First-principles data

When CdTh2 (space group I4/mcm, tetragonal) is calculated with PBEsol, the computed bandgap energy is 0.00 eV.
When a sheet of InGaS2 (space group R3m) (1 layer) is calculated with HSE06@PBE, the computed bandgap energy is 2.85 eV.
We ran r2SCAN+D3(BJ) on a CaSrSbI(110) slab (space group P4/mmm, tetragonal) (film thickness 9.9 Å) and found that its E_vac − E_CBM is 2.85 eV.
We ran PBE on a neutral N monovacancy (next to 6 Hf) in TiHf2CN2 (space group P3m1, trigonal) (24-site supercell, all Δμ = 0 relative to the elemental phases) (remark: doubtful: it includes the strain energy of another functional's geometry) and found that its E_f is 3.61 eV.